Simulation summary

| Compound | Symmetry | Case | Functional | Remark | Electron capture barrier Eb (classical, CCD, initial charge state q = -1) [eV] | Marcus barrier for electron capture in charge state -1 [eV] |
|---|---|---|---|---|---|---|
| tetragonal SrTiO3 | I4/mcm | Os on Ti's site, net spin 1 μB at charge -1 and 0 μB at charge -2 | DD-r2SCAN | the carrier changes its orbital on the way; depends on the cell's size; may include a distortion of the host itself; such barriers missed their lab check, and real ones can be far lower | 0.00 | 0.00 |